DFT results

When the neutral Ge vacancy (V_{Ge}) (site 3 of 4) in monoclinic Bi3 Ge4 In1 Te10 [Pm] (36-atom supercell, referenced to the pure elements) is calculated with r2SCAN+rVV10, the formation energy is 0.89 eV.
We ran SevenNet-l3i5 (machine-learned potential) on the neutral Ga vacancy (V_{Ga}) (site 6 of 8) in a sheet of Ga4 S1 Se1 Te2 (32-atom supercell, referenced to the pure elements) and found that its formation energy is 1.69 eV.
When a neutral Sc vacancy in Sc2Ni3Si [P63/mmc] (36-atom cell, from the pure elements) is calculated with PBEsol, the formation energy is 2.23 eV.
When the neutral Rh vacancy (V_{Rh}) (5-fold site) in tetragonal Ca1 Ge2 Rh2 [P4/nmm] (30-atom supercell, referenced to the pure elements) is calculated with r²SCAN, the formation energy is 1.38 eV.
We ran LDA on a neutral Sb-on-In antisite (site 4 of 6) in In6Al2P7Sb [R3m] (48-atom cell, from the pure elements) (remark: doubtful: it includes the strain energy of another functional's geometry) and found that its formation energy is 1.23 eV.
When a neutral Cs self-interstitial (Csᵢ) in monoclinic Cs2 Hg1 I4 [P2₁] (28-atom supercell, referenced to the pure elements) is calculated with HSE06 (remark: doubtful: it includes the strain energy of another functional's geometry), the formation energy is -0.47 eV.
When the neutral Co vacancy (V_{Co}) in orthorhombic Co1 P1 Sc1 [Pnma] (24-atom supercell, referenced to the pure elements) is calculated with r²SCAN, the formation energy is 0.42 eV.
We ran AM05 on the neutral In vacancy (V_{In}) (site 5 of 7) in rhombohedral In7 N2 P2 Sb3 [R3m] (42-atom supercell, referenced to the pure elements) (remark: doubtful: it includes the strain energy of another functional's geometry) and found that its formation energy is 1.41 eV.
When the neutral N vacancy (V_{N}) (7-fold site) in hexagonal N4 Nb1 Ti1 Zr2 [P6̄m2] (72-atom supercell, referenced to the pure elements) is calculated with r2SCAN+D3(BJ), the formation energy is 3.15 eV.
We ran PET-OMat-S (machine-learned potential) on the neutral Al vacancy (V_{Al}) in rhombohedral Al2 C5 Si2 Zr2 [R3̄m] (33-atom supercell, referenced to the pure elements) and found that its formation energy is 4.11 eV.
When neutral antisite Ti on the Si sublattice (Ti_{Si}) in hexagonal Pt1 Si1 Ti1 [P6₃mc] (36-atom supercell, referenced to the pure elements) is calculated with MACE-MPA-0 (machine-learned potential), the formation energy is 1.53 eV.
When the neutral N vacancy (V_{N}) in pyrite-type SnN₂ (Sn-rich environment, 24 atoms per supercell) is calculated with PBEsol, the formation energy is 1.41 eV.
When the neutral vanadium vacancy (Vac_{V}) (next to 7 V and 1 Zn) in rhombohedral V7 Zn1 [R3̄m] (Zn-rich environment, 32 atoms per supercell) is calculated with HSE06 (remark: doubtful: it includes the strain energy of another functional's geometry), the formation energy is 2.35 eV.
We ran r2SCAN+D3(BJ)+SOC on the neutral Ga vacancy (V_{Ga}) in triclinic As2 Ga1 In2 P1 [P1] (36-atom supercell, referenced to the pure elements) (remark: doubtful: it includes the strain energy of another functional's geometry) and found that its formation energy is 4.17 eV.
We ran SevenNet-0+D3(BJ) (machine-learned potential) on neutral antisite P on the Al sublattice (P_{Al}) (site 2 of 3) in monoclinic Al6 P5 Sb1 [C2] (36-atom supercell, referenced to the pure elements) and found that its formation energy is 1.43 eV.
We ran PET-OMAD-S (machine-learned potential) on a neutral S-on-Sn antisite in Sn3PtS7Te [R3m] (24-atom cell, from the pure elements) and found that its formation energy is 2.22 eV.